ωB97M-V//r2SCAN+rVV10 run on bare monoclinic HfO2(-111), reaction HfCp(NMe2)3 → Hf(C5H5)(NMe2)2* + NMe2* (dissociative adsorption), slab model with a 1.31 nm² lateral cell (remark: r2SCAN+rVV10 missed its lab check on barriers; a higher saddle may lie on the way; a more strongly bound state lies off this path; the saddle covers only a later part of the step; the saddle may be that of another motion) finished: barrier height referenced to the adsorbed state = 0.96 eV, energetic span δE, max(Ej − Ei) with state j after state i = 0.96 eV
DD-PBE0 run on hydrogen interstitial defect in a-In-Zn-O, In/Zn = 2/1, 168-atom supercell, sample 8, EF at the CBM, referenced to ½H2 (remark: a learned potential made the glass; not checked against measurements) finished: defect formation energy at the lowest-energy site (q = -1, only the hydride counted for q = -1) = 0.81 eV, minimum formation energy across sites in the -1 charge state (O–H configuration with two electrons trapped nearby) = 0.15 eV
r2SCAN-D4//PBE0-D3(BJ) run on gas-phase reaction ZrCl3(OtBu) → ZrCl2(OtBu) + Cl (remark: not checked against measurements) finished: bond dissociation enthalpy (BDE) at 298 K = 490.8 kJ mol⁻¹
RPBE//r2SCAN+rVV10 run on amorphous SiO2 with 4.1 Si-CH3 per nm², etch step (*O)2Si(CH3)2 + HF(g) → (*O)SiF(CH3)2 + *OH (HF breaking the Si-O back bond), at the Si that starts bonded to O at 1.64, O at 1.65, C at 1.84 and C at 1.85 Å, whose 1.65 Å bond breaks, 1.45 nm² cell (remark: not checked against measurements; one patch of a glass that a learned potential made; one site of one small amorphous model) finished: E_ads = E(surface + reactant) − E(surface) − E(reactant) = -0.18 eV, reaction energy from separated reactants to product at the most favorable site found = -1.55 eV
harmonic transition-state theory on rev-vdW-DF2 run on *Si2H6 + *Cl → *SiH3SiH2 + *HCl on the mixed Co/Si-terminated CoSi(100) surface (remark: this method missed its lab check on barriers) finished: log10(kf/s⁻¹) at 200 °C, per site at unit coverages = 5.4, log10(kf/s⁻¹) at 300 °C, per site at unit coverages = 6.7, log10(kf/s⁻¹) at 400 °C, per site at unit coverages = 7.6, log10 of the site-normalized backward rate constant in s⁻¹ at unit coverages, 300 °C = 10.1
r2SCAN meta-GGA run on Si substituting for Ru at the RuAl(110)/Ti-terminated TiN(111) coincidence interface, lowest-energy site, one solute atom per 1.64 nm², 13:21 surface unit cell match, twist angle 11.3°, TiN strain 1.7% and -1.2% (remark: an idealized interface, with no sites tried inside the TiN) finished: shortest Si-Ru distance from the solute = 2.60 angstrom, shortest Si-Al distance from the solute = 2.61 angstrom, shortest Si-Ti distance from the solute = 2.74 angstrom, atoms-in-molecules (AIM) charge of the Si solute atom = -1.06 e, Hirshfeld-partitioned magnetic moment of solute Si = 0.00 Bohr magnetons, V_Vor(Si solute) = 14.9 Å³
r2SCAN+rVV10 run on amorphous hydrogenated silicon with 10 at.% hydrogen content (simulated as H12Si108), reaction Si-H + H2 → Si-H + H2 of one molecule with one Si-H bond, at one 1.5 Å bond picked as typical, with the attacked Si bonded to H at 1.50, Si at 2.33, Si at 2.35 and Si at 2.48 Å, and the leaving H to 1 Si, with the molecule beside it, before it reacts (remark: a learned potential made the glass) finished: q_Bader(attacked Si) = 0.61 e, leaving H Bader charge = -0.62 e, Bader charge q of the attacking H from the incoming molecule = -0.03 e, q_Bader(transferred H) = 0.00 e
r2SCAN with semicore states run on amorphous InGaZnO4 quenched at 270 K/ps, O atom (bonded to 1 In, 1 Ga and 1 Zn at 1.79 to 2.07 Å), defect-free quenched configuration #1 (remark: such values missed their lab check; a learned potential made the glass) finished: NQCC C_Q for ¹⁷O = 4.95 MHz
r2SCAN+rVV10 run on clean (0001) face of Al2O3 in the alpha phase, C atom (in C2H5Zn; bonded to 2 H, C and Zn) of reacted ZnEt2 (split into C2H5Zn (on O) and C2H5 (on Al)), θ = 0.73 nm⁻² (remark: other products may be lower) finished: bond length d(C-H) = 1.09 angstrom, bonded C–C distance = 1.53 angstrom, bond length d(C-Zn) = 1.95 angstrom, z coordinate relative to the highest non-hydrogen atom of the slab without adsorbate = 3.0 angstrom
r2SCAN-D4/SMD//B3LYP-D4 run on Ge–O bond cleavage in GeF3-OSiH3 (a cluster model of SiGe oxide) by HCl in aqueous solution, 3 additional explicit water molecules, 1 M preassociated etchant, associative pathway (remark: this method missed its lab check) finished: free energy of TS5 (Ge-O bond breaking) at 25 °C with respect to the separated reactants = -7.6 kJ mol⁻¹, free energy of the product complex with respect to the isolated reactants at 25 °C = -36.1 kJ mol⁻¹
HSE06 ΔSCF on r2SCAN+rVV10 geometries run on dimerized Si(100) (2×1) with a monolayer of Cl, one on each dimer atom, C atom (in C2H4; bonded to 2 H and C, and to Si of the surface; one of 2 alike) of reacted C2H4 (inserted into a surface Si-Si bond), θ = 0.85 nm⁻² (remark: other products may be lower) finished: binding energy Eb of the carbon 1s level with respect to the vacuum level of the surface without adsorbates (calibrated to one measured line) = 289.57 eV
PBE0-D3(BJ) run on gaseous P(NMe2) finished: E(triplet) − E(singlet) = 5.7 kJ mol⁻¹
r2SCAN meta-GGA run on polar orthorhombic (Pca2_1) HfO2, Y on 3.12% of cation sites, Gd on 3.12% of cation sites, compensating O vacancies on 1.56% of O sites, σ = 0, Hf30YGdO63 SQS (one configuration), monodomain, direction 1 = longest axis, direction 3 = +P defined from the fluorite structure (remark: not checked against measurements) finished: piezoelectric coefficient e33 = -1.27 C m⁻², piezoelectric coefficient e31 = -1.65 C m⁻², piezoelectric coefficient e32 = -1.44 C m⁻², piezoelectric coefficient e15 = -0.27 C m⁻², piezoelectric coefficient e24 = 0.58 C m⁻²
RPBE//rev-vdW-DF2 run on the reaction Rh(C2H5)Cl2* + H* → RhCl2* + C2H6* on Al/Rh-terminated RhAl(110) (remark: this method puts whole depositions too far uphill) finished: reaction energy at infinite separation of the adsorbed species = -0.61 eV
r2SCAN meta-GGA run on In-Ga-Zn oxide (amorphous, 1:2:1 metal atomic ratio), Ga atom (bonded to 4 O; 3.91 Å from the defect) at interstitial H (charge +1; as a hydroxyl; nearest metals Ga at 2.5 Å, In at 2.7 Å, Zn at 2.7 Å, In at 2.9 Å and Ga at 2.9 Å) (remark: not checked against measurements; a learned potential made the glass; without the cell's charged background, about 0.2 eV higher per unit of positive charge; with the core hole its sign may differ) finished: initial-state ΔBE(Ga 1s) vs. the Ga mean in the defect-free film = 0.24 eV, defect-induced initial-state shift in the Ga 1s binding energy of the same atom = -0.06 eV
DFT (PBEsol) run on Σ17 [001](530) symmetric tilt grain boundary in CsCl-type NiAl (remark: not checked against measurements) finished: grain boundary energy = 1.140 J/m^2
LAK on r2SCAN geometries run on In-Ga-Zn oxide (amorphous, 2:2:1 metal atomic ratio), Ga atom (bonded to 4 O at 1.80 to 1.92 Å), defect-free quenched configuration #3 (remark: such values missed their lab check; a learned potential made the glass) finished: ⁷¹Ga NMR quadrupolar coupling parameter C_Q = 20.5 MHz
DFT (PBEsol) run on Hf0.5Zr0.5O2, tetragonal, S.G. P42/nmc, 6.25% of cation sites occupied by Ce, epitaxial constraint: polar phase (111), biaxial strain +3%, orientation of lowest energy for this phase, 1 SQS, Hf15Zr15Ce2O64 (remark: the same calculation in r2SCAN+rVV10 missed its lab check; the tetragonal cell is distorted, and is tetragonal only on average) finished: mean static dielectric constant at fixed strain = 28.3, static ε^S33 in the film frame, fourfold axis at ~55° to the film normal = 25.9, ε_min^S (static, smallest principal value) = 21.5, median principal value of the static relative permittivity tensor, constant strain = 30.4, largest principal static dielectric constant at fixed strain = 32.9
PBEsol on rescaled r2SCAN geometries run on Mo (Im-3m), free-standing 1.1 nm thick (100) film, 7 atomic layers, with 10.1 N atoms/nm² adsorbed in an ordered layer on the top face, 300 K, current along [001] (remark: not checked against measurements) finished: ballistic conductance per width G/W at -0.2 eV relative to the Fermi level = 11.1 G₀/nm, ballistic conductance per width G/W at -0.1 eV relative to the Fermi level = 11.1 G₀/nm, ballistic conductance per width G/W at +0.1 eV relative to the Fermi level = 13.1 G₀/nm, ballistic conductance per width G/W at +0.2 eV relative to the Fermi level = 13.0 G₀/nm
ωB97M-V/C-PCM//B3LYP-D4 run on aqueous cleavage of the Si-Si bond of SiF-Si under the dimer of a nine-atom cage cut from Si(100) and capped with H (a cluster model of silicon) by F⁻, explicit solvation by 3 further H2O, 1 mol dm⁻³ etchant, by an associative mechanism (remark: this method missed its lab check) finished: ΔG of the reactant complex vs. separated reactants (25 °C) = 34.0 kJ mol⁻¹, free energy of intermediate 1 (adduct) at 25 °C with respect to the separated reactants = 16.6 kJ mol⁻¹, ΔG of the second intermediate vs. separated reactants (bond broken, new group bound to the center, 25 °C) = 46.4 kJ mol⁻¹, ΔG(INT3) vs. separated reactants (bond broken, new group on the center, 25 °C) = 49.6 kJ mol⁻¹, Gibbs free energy of the fourth transition state (H transfer) relative to the separated reactants at 25 °C = 50.7 kJ mol⁻¹, free energy of the product complex with respect to the isolated reactants at 25 °C = -94.9 kJ mol⁻¹
r2SCAN+rVV10 run on wurtzite Al0.67Sc0.33N with substitutional Be (8.33% of cations) and substitutional O (8.33% of anions), σ = 0, monodomain, single SQS configuration, Al28Sc16Be4N44O4 (remark: functionals disagree widely) finished: clamped-ion piezoelectric coefficient e33 = -0.47 C m⁻², piezoelectric tensor component e33, internal-displacement contribution = 3.02 C m⁻²
r2SCAN on HSE06 geometries run on anatase titanium(IV) oxide (I4_1/amd), titanium-site iron (Fe_Ti), charge 0, spin 2, about D2d symmetry, nucleus: O with 3 Ti at 1.88 to 2.01 Å, 4.27 Å from the atom with the most spin, mean of 4 alike finished: ¹⁷O nuclear quadrupole coupling e²Qq/h = -1.03 MHz, integrated spin magnetization in the atom's Voronoi volume = 0.003 electrons
ωB97M-V//ωB97X-D3(BJ) run on gaseous SiCl2(PMe3), name: dichloro(trimethylphosphine)silicon finished: Si 3p weight in the hole orbital created by vertical ionization = 33 %, Si 3s weight in the hole orbital created by vertical ionization = 27 %, Cl 3p weight in the hole orbital created by vertical ionization = 23 %, P 3p weight in the hole orbital created by vertical ionization = 8 %, r_rms of the orbital vacated on vertical ionisation = 2.0 angstrom
ωB97M-V//ωB97X-D3(BJ) run on cleavage of the SiH3–F bond in gas-phase SiH3F (remark: not checked against measurements) finished: D_0 = 6.45 eV
r2SCAN meta-GGA run on Ru (elemental ruthenium) (P6_3/mmc), decohesion at a (0001) layer of interstitial hydrogen atoms, hydrogen sheet concentration 3.95/nm², equivalent to 1 in every 4 primitive planar cells, neutral supercell, split at an interlayer distance of 2.13 Å (remark: not checked against measurements) finished: change in rigid work of separation per H atom relative to the pure crystal = -1.06 eV, σ_max of the rigid traction–separation curve = 36.4 GPa, relative shift of the maximum traction from the pure-crystal value = -8.1 %
r2SCAN+rVV10 run on Pca2₁ HfO2 with 3.12% Ba on cation sites, compensated by vacancies on 1.56% of O sites, epitaxial constraint: polar phase (111), biaxial strain 0%, orientation of lowest energy for this phase, 1 SQS, Hf31BaO63 finished: mean Ba charge state from Bader partitioning, positive for electron loss = 1.52 e, mean Hf charge state from Bader partitioning, positive for electron loss = 2.73 e, mean O charge state from Bader partitioning, positive for electron loss = -1.36 e
r2SCAN + Boltzmann transport with a constant mean free path run on CaCd2 (Imma), r2SCAN-relaxed structure, a < b < c (remark: not checked against measurements) finished: transverse orbital magnetoresistance Δρ/ρ at Bλ = 100 T nm (averaged over three axes) = 3.3 %, transverse orbital magnetoresistance Δρ/ρ at Bλ = 1000 T nm (averaged over three axes) = 68 %, longitudinal orbital magnetoresistance Δρ/ρ at Bℓ = 100 T nm, averaged over three axes = 1.7 %, longitudinal orbital magnetoresistance Δρ/ρ at Bℓ = 1000 T nm, averaged over three axes = 29 %
rev-vdW-DF2//PBE0-D3(BJ) run on the gas-phase reaction Si(CH3)3(OC(CH3)(CHC(CH3)(O))) → Si(CH2)(CH3)(OC(CH3)(CHC(CH3)(O))) + CH4 (remark: not checked against measurements) finished: enthalpy of reaction at 298 K = 101.0 kJ mol⁻¹
rev-vdW-DF2//r2SCAN+rVV10 run on trimethyl(pyrrolidino)silane adsorbed on bare Cu2O(111), coverage 0.81 per nm², intact (remark: not checked against measurements) finished: adsorption energy E_ads (negative = exothermic) = -1.34 eV
DFT (PBEsol) run on tetragonal P42/nmc HfO2 with Ba substituting 6.25% of the cation sites and charge-compensating vacancies on 3.12% of the O sites, epitaxial constraint: polar phase (001), biaxial strain 0%, orientation of lowest energy for this phase, 1 SQS, Hf30Ba2O62 (remark: the same calculation in r2SCAN+rVV10 missed its lab check; the tetragonal cell is distorted, and is tetragonal only on average) finished: mean static dielectric constant at fixed strain = 27.1, static permittivity normal to the film at fixed strain, with its fourfold axis in the film's plane = 30.6, ε_min^S (static, smallest principal value) = 23.1, median principal value of the static relative permittivity tensor, constant strain = 27.5, largest principal static dielectric constant at fixed strain = 30.6
r2SCAN-D4//ωB97X-D3(BJ) run on electron-induced dipolar dissociation of gaseous TeH(SiH3) into H⁻ and Te(SiH3)⁺ (remark: not checked against measurements) finished: thermodynamic threshold energy at 0 K = 10.52 eV
ωB97X-D3(BJ) run on bimolecular gas-phase insertion step SiCl2 + SiBr4 → SiBr3SiBrCl2 finished: Hirshfeld charge on the less positive Si at the reaction site in the product = 0.18 e, Hirshfeld charge on the more positive Si at the reaction site in the product = 0.22 e